crystal & symmetry & functional & average interband dielectric loss factor ε″ over the 800–2500 nm band \\
\hline
BBa2GePd6 & No. 166 & r2SCAN meta-GGA & 30 \\